Calculated properties

Compound & Space group & Case & Method & Result \\
\hline
Ag$_{3}$Cd$_{2}$BiO$_{6}$ (010) & C2/m, no. 12 & 10.1 Å film & HSE06 & calculated minimum direct band gap 1.026 eV \\
chalcopyrite MgSiP$_{2}$ & I$\bar{4}$2d, no. 122 & Re substituting for Mg, 1 in 16 & AM05 & total magnetic moment per cell 0.998 Bohr magnetons; largest atomic spin magnetic moment 0.401 Bohr magnetons \\